{"compound": "unsupported 6-cation-layer Hf0.5Zr0.5O2 (100) slab cleaved from the antipolar Pbca phase", "system": "hkl referred to a 10.0×5.2×5.1 Å cell, Hf/Zr alternating planes, each face with 1 × (2 N for 3 O) per 27 Å²", "method": "HSE06 on r2SCAN+rVV10 geometries", "remark": "not checked against measurements; the k-mesh can miss a band edge", "electron affinity (from the bulk band edge, face with the higher vacuum level) [eV]": 2.60, "electron affinity (from the bulk band edge, face with the lower vacuum level) [eV]": 1.15}
{"compound": "vacuum-separated ZrO2 (011) slab containing 8 cation planes and constructed from the non-centrosymmetric orthorhombic structure (space group Pca2_1)", "system": "c-axis polarization, NH-for-O substitution on both sides of the slab (1 per side, cell area 38 Å²)", "method": "HSE06 on r2SCAN+rVV10 geometries", "remark": "not checked against measurements; it may have no barrier to the lower form; sensitive to the arrangement of H; only metastable; the k-mesh can miss a band edge", "electron affinity (from the bulk band edge, polarization's positive face) [eV]": 0.70, "electron affinity (from the bulk band edge, polarization's negative face) [eV]": 1.87}
{"compound": "vacuum-separated HfO2 (001) slab containing 6 cation planes and constructed from the non-centrosymmetric orthorhombic structure (space group Pca2_1)", "system": "2 H2O added per 26 Å² cell on each of the two surfaces, polar c axis, (+) and (−) faces those of the as-cut slab", "method": "r2SCAN+rVV10", "remark": "not checked against measurements; the lowest empty level may be a vacuum state; the film left that phase as it relaxed, and what it became depends on the search; sensitive to the arrangement of H; the k-mesh can miss a band edge", "electron affinity (polarization's positive face) [eV]": 0.60, "electron affinity (polarization's negative face) [eV]": 1.04}